GaN (gallium nitride), atomically thin sheet
functional: DFT (PBE)
E_vac − E_CBM: 3.13 eV